{"compound": "gas-phase ligand-exchange intermediate for TaI5 + Al(N(CH3)2)3 → Ta(N(CH3)2)I4 + Al(N(CH3)2)2I", "system": "total spin 0, having both the existing and the new bonds", "method": "ωB97X-D3(BJ)", "d(Ta–I) for the bond broken by the reaction [Å]": 2.85, "MBO(Ta–I) for the bond broken during the reaction": 0.76, "d(Al–N) for the bond broken by the reaction [Å]": 1.98, "MBO(Al–N) for the bond broken during the reaction": 0.58, "Ta–N distance (bond formed in the reaction) [Å]": 2.24, "MBO of the Ta–N bond that forms in the reaction": 0.62}